First-principles data

r2SCAN+rVV10 predicts that the reaction O-H* + Al(OiPr)3 → O-Al(OiPr)2* + iPrOH (first ligand exchange) on α-cristobalite SiO2(101) with 4.9 single silanols per nm² (1.63 nm² cell) has a final length of the Al-O bond formed in the reaction of 1.72 Å.
r2SCAN+rVV10 gives the reaction O-AlMe(OiPr)* + H2O2 → O-Al(OMe)(OiPr)* + H2O (oxidant's insertion; following O-H* + AlMe2(OiPr) → O-AlMe(OiPr)* + CH4; the grafted Al is bonded to one O and one OH of the surface) on OH-terminated α-Al$_{2}$O$_{3}$(0001) with a bridging-OH coverage of 15.3 per nm² (1.37 nm² slab cell) an Al–O distance for the bond formed in the reaction, in the product of 1.72 Å and a C–O distance for the bond formed in the reaction, in the product of 1.39 Å.